Computed values

DFT-HSE06 predicts that substitutional Mn on the Cd site in zinc-blende CdS in F-43m, #216 has a distance from the Mn atom to its nearest neighbour, S (charge 0) of 2.46 Å and a displacement of the Mn atom from the lattice site (charge 0) of 0.02 Å. LAK ΔSCF on r2SCAN geometries predicts that the nearest metal to an H on metal at interstitial H (charge -1) in amorphous InGaZnO_x (In/Ga/Zn molar ratio 1/3/6) (remark: not checked against measurements; a learned potential made the glass; without the cell's charged background, about 0.2 eV higher per unit of positive charge; some sites include a lasting rearrangement of the glass; most sites probably have a lower form) has a core-level Zn 2p binding-energy shift (relative to its element's mean in the defect-free film, mean over the 18 sites where it's bonded to 3 O and 1 H) of 0.10 eV and a core-level Zn 2p binding-energy shift (relative to its element's mean in the defect-free film, mean over the 5 sites where it's bonded to 4 O and 1 H) of 0.04 eV.